Calculated properties

According to HSE06, Cu$_2$PbGeS$_2$Se$_2$ (C2) has a mean distance from the Pb site to its 4 nearest neighbours of 2.938 Å.